DFT results

LDA predicts that K3HF2 in Immm (remark: doubtful: it includes the strain energy of another functional's geometry) has a formation energy of -2.03 eV per atom.
SCAN+rVV10 predicts that VRu2Si in P4/mmm has a density of states within about 0.2 eV of the Fermi level of 0.641 states/eV per atom and a mean Fermi velocity of 3.918 10⁵ m/s.
r2SCAN predicts that Zr3SiSe in Cmcm has a lowest optical phonon at the zone centre (negative if imaginary) of 80.53 cm⁻¹.
DD-r²SCANH gives Ga3AlPAs3 in R3m (ε_biax = +2.4% in the (11-20) plane) a calculated band gap of 1.43 eV.